compound & symmetry & system & theory & remark & result \\
\hline
monoclinic HfO2 & P21/c & Si on Hf's site next to W on Hf's site, net spin 1 μB at charge +3 and 0 μB at charge +2 & r²SCAN & the same atoms are lower as another defect; one charge would lose its carrier to a band; such barriers missed their lab check, and real ones can be far lower & classical electron trapping barrier from configuration-coordinate potential energy curves, defect charge +3 before capture 2.37 eV \\
silicon & - & complex of a substitutional gallium atom and a substitutional gallium atom, M_tot = 1 μ_B at q = -1, M_tot = 0 μ_B at q = -2 & r²SCAN & the pair isn't bound at some charges; from an extrapolated curve; such barriers missed their lab check, and real ones can be far lower & classical barrier for hole capture at charge state -2 (configuration-coordinate diagram) 0.72 eV \\
4H-silicon carbide & - & complex of hydrogen in an interstitial position and magnesium incorporated on the silicon sublattice, at a cubic (k) Si lattice site, total spin moment 1 μB in the 0 charge state and 0 μB in the -1 charge state & HSE06 & from an extrapolated curve; such barriers missed their lab check, and real ones can be far lower & classical barrier for hole capture at charge state -1 (configuration-coordinate diagram) 0.16 eV \\
β-gallium oxide & - & complex of a gallium vacancy and magnesium incorporated on the gallium sublattice, Ga sites with 4 O ligands, mean bond length 1.84 Å, and 4 O ligands, mean bond length 1.84 Å, net spin moment 1 μB when the charge is +1 and 2 μB when it is 0, metastable geometry at charge 0 & HISS & the same atoms are lower as another defect; one charge is never the lowest (negative U); the pair isn't bound at some charges; the carrier changes its orbital on the way; one vibration describes it poorly; from an extrapolated curve; such barriers missed their lab check, and real ones can be far lower & classical electron trapping barrier from configuration-coordinate potential energy curves, defect charge +1 before capture 0.18 eV; Marcus barrier for electron capture in charge state +1 0.02 eV \\
alpha-alumina & R-3c & rhenium incorporated on the aluminum sublattice, M_tot = 1 μ_B at q = -1, M_tot = 0 μ_B at q = -2 & DD-r2SCAN & such barriers missed their lab check, and real ones can be far lower & classical electron trapping barrier from configuration-coordinate potential energy curves, defect charge -1 before capture 0.08 eV; Marcus barrier for electron capture in charge state -1 0.07 eV \\
rutile (titanium dioxide) & - & osmium incorporated on the titanium sublattice, M_tot = 2 μ_B at q = 0, M_tot = 1 μ_B at q = -1 & HSE06 & the carrier changes its orbital on the way; depends on the cell's size; from an extrapolated curve; such barriers missed their lab check, and real ones can be far lower & classical electron trapping barrier from configuration-coordinate potential energy curves, defect charge 0 before capture 0.00 eV \\